First-principles data

Compound & Space group & Theory & Remark & Energy relative to the composition-weighted average of Fe$_5$Sb$_4$ and Co$_5$Sb$_4$ in their I4/m forms [meV atom⁻¹] \\
\hline
FeCo4Sb4 & I4/m & SOGGA & doubtful: it includes the strain energy of another functional's geometry & -39.65 \\